Calculations on an O atom (neighbours Ga at 1.88 Å (which has 5 O), Ga at 1.89 Å (4 O), Ga at 1.95 Å (4 O); 2.91 Å from the defect) at an O vacancy (charge 0; the missing O was bonded to 3 Ga; nearest metals Ga at 2.1 Å, Ga at 2.1 Å, Ga at 2.3 Å, Ga at 3.0 Å and Ga at 3.2 Å) in amorphous Ga2O3 with LAK ΔSCF on r2SCAN geometries (remark: not checked against measurements; a learned potential made the glass) yield a XPS chemical shift ΔE_b of the O 1s level relative to its mean in the defect-free film of 0.54 eV.
Calculations on Mg on Ga's site with added H near the interface of Al2O3 on GaN(0001) (0.6 Å into the GaN from interface 1, the Ga face, (0001), of GaN against Al2O3) with r²SCAN (remark: one site in one model; not checked against measurements) yield an energy of reaction for passivation, with the atomic chemical potential fixed by H2 molecules and E_F at the centre of the GaN band gap (negative if energy is released) of -0.52 eV.